Computed values

| Crystal | Space group | Case | Functional | Remark | Result | lab value |
|---|---|---|---|---|---|---|
| Y16Si11Te | P-4 | - | r2SCAN meta-GGA | the magnetic order is undecided | magnetization M 0.03 μ_B/atom | - |
| Cd2GeSiAs4 | I-4 | point defect H_i | the study of a defect (r²SCAN+rVV10, against HSE06's band edges) | - | formation energy of the defect with the Fermi level at mid-gap, under growth conditions that favour it 1.52 eV | - |
| PbIn2Te4 | R-3m | - | the study of doping limits (r²SCAN+rVV10, against HSE06's band edges) | - | depth of the n-type pinning level below the bottom of the conduction band -0.16 eV | - |
| Be4N2S | Fd-3m | - | r²SCAN+rVV10 | - | density 2.68 g/cm³; formation energy with respect to competing phases 72 meV/atom; crystal binding energy relative to isolated atoms 5.21 eV per atom | - |
| La4Ir2Se | R-3m | - | optB86b-vdW | - | formation energy from the elements -1.03 eV per atom | - |
| Ti7Ta5Pd16 | P4mm | - | r2SCAN meta-GGA | - | V/N 15.7 Å^3/atom | - |
| RhBO3 | Pnma | - | r2SCAN meta-GGA | - | formation energy from the elements -1.68 eV per atom | - |
| AlGe2Se | P-3m1 | - | HSE06 hybrid DFT | - | computed Eg^dir 1.09 eV | - |
| scheelite-type BaMoO4 | - | - | HSE06 hybrid DFT | - | computed Eg^dir 5.59 eV | optical gap = 4.5 eV (scheelite, powder, ball-milled 5 h at 500 rpm, crystallite size 24 nm, UV-Vis absorption) |
| inverse spinel MgIn2O4 | Imma | - | a fit to the RPA's screening (on r²SCAN's bands) | - | reciprocal screening length 1.38 Å⁻¹ | - |
| Au9Ti24N16 | Cm | (001) surface plane | r2SCAN meta-GGA | on the first side of (001), next to Au | H2O dissociation barrier relative to the adsorbed molecule at the r2SCAN level 1.71 eV; kinetic barrier to dissociative adsorption of H2O gas with the r2SCAN meta-GGA 1.43 eV; EFS(H2O dissociation, adjacent fragments, r²SCAN) 1.03 eV; r2SCAN transition-state energy for H2O dissociation 1.43 eV | - |
| Re3N | Cmcm | - | a learned potential, on a structure that the potential relaxed and DFT didn't | - | mean atomic volume of the structure optimised with a machine-learned potential and not with DFT 12.35 Å^3/atom; E_f (MLIP energy and geometry, not DFT-relaxed) 0.322 eV per atom; ML-potential decomposition energy (negative if stable, structure relaxed by the potential and not by DFT) 339 meV/atom | - |
| Si39C41 | P-4m2 | - | HSE06 hybrid DFT | - | magnetization M 0.00 μ_B/atom | - |
| LiNbO3-type FeGaO3 | - | - | r²SCAN+U | - | formation energy from the elements -1.91 eV per atom | - |
| KNaNi2Rh2AlSi3 | P4mm | - | r2SCAN meta-GGA | - | density 4.66 g/cm³; formation energy with respect to competing phases 125 meV/atom; crystal binding energy relative to isolated atoms 4.45 eV per atom; Fermi-level density of states 0.43 per eV per atom | - |
| CdAl3SiN5 | P21 | - | HSE06 hybrid DFT | - | computed energy gap 3.99 eV | - |
| In2TiO5 | Pnma | - | HSE06 hybrid DFT | - | V/N 11.8 Å^3/atom | - |
| K3Sc8S12 | P2/m | - | r2SCAN meta-GGA | - | magnetization M 0.00 μ_B/atom | - |
| TiV4HgCd2 | P4/nmm | - | r2SCAN meta-GGA | - | magnetization M 0.00 μ_B/atom | - |
| Cu5TaO6 | C2/m | (100) surface plane | r²SCAN+U+rVV10 | - | surface formation energy 0.77 J/m2 | - |
| PaPt5Si | P4/mmm | (001) surface | r2SCAN meta-GGA | - | vacuum work function 5.14 eV | - |
| CuAl5S8 | P-4 | spin-restricted | r²SCAN+rVV10 | - | V/N 20.1 Å^3/atom | - |
| PrAl3C3 | P-6m2 | (10-11) surface | r2SCAN meta-GGA | may be polar | surface formation energy 1.93 J/m2 | - |
| alpha-Se4N4 | - | (100) surface plane | r2SCAN meta-GGA | on (100), next to N and Se | EFS(H2 dissociation, adjacent fragments, r²SCAN) 1.09 eV | - |